{"formula": "amorphous InGaZnO4 cooled from the melt at 270 K/ps", "case": "O atom (of a hydroxyl; neighbours Zn at 2.01 Å (which has 5 O), In at 2.14 Å (5 O); H at 0.979 Å; 0.98 Å from the defect) at an O vacancy holding two H (charge +2; as one H on metal and a hydroxyl; the missing O was bonded to 2 In and 1 Ga; nearest metals Ga at 1.8 Å, In at 2.4 Å, Zn at 2.9 Å, In at 3.0 Å and In at 3.7 Å)", "xc": "LAK on r²SCAN geometries", "remark": "such values missed their lab check; a learned potential made the glass", "¹⁷O C_Q [MHz]": -5.83, "EFG asymmetry parameter η": 0.67}